A sheet of AlBN2 was studied in DFT-PBEsol, where its mean 2D Young's modulus equals 146.0 N/m.